Ge4Ni4ScTi2 (Immm, No. 71) / r²SCAN / CIELAB lightness L* 79 / a* value -2 / b* value 4 / CIE 1976 a,b chroma 4
MgPt2Zn3Si2 (P3m1) / r²SCAN / CIELAB lightness L* 75 / a* value -1 / b* value -6 / CIE 1976 a,b chroma 6
CuTi3Zn2 (P4/mmm, No. 123) / r²SCAN / CIELAB lightness L* 75 / a* value 2 / b* value -2 / CIE 1976 a,b chroma 3
DyGeSn (Cmcm, No. 63) / r²SCAN / CIELAB lightness L* 77 / a* value 2 / b* value 3 / CIE 1976 a,b chroma 4